Compound & Space group & Case & Method & Computed energy band gap [eV] \\
\hline
MgGeO2(OH)2 & Pm & - & HSE06+D3 & 5.6 \\
Mn3Pd12Ta & P4/mmm, #123 & - & DFT (r2SCAN) & 0.0 \\
CaCu2O3 & C2/c & - & r2SCANh & 2.3 \\
Al2AsMgSbSe4 & P3m1, #156 & - & G0W0 with spin-orbit coupling & 2.1 \\
As4CrMg5 & P-3m1, #164 & - & r2SCAN+rVV10 & 0.0 \\
Zr3O4NF & Amm2 & - & DFT (r2SCAN) & 2.5 \\
SrTiO2 & Pmma & - & r2SCAN+U & 0.0 \\
Ir2O7Sn & P2_1/c, #14 & - & HSE06+D3 & 1.2 \\
CaBiFeB2O7 & Cmm2 & - & hybrid DFT (HSE06) & 3.6 \\
As2CuO2Y3 & R3m, #160 & - & r2SCAN+rVV10 & 0.0 \\
Mg3IrO5 & P21/m & no spin & DFT (r2SCAN) & 0.0 \\
CaCoN2Sr & C2/m, #12 & - & hybrid DFT (HSE06) & 1.9 \\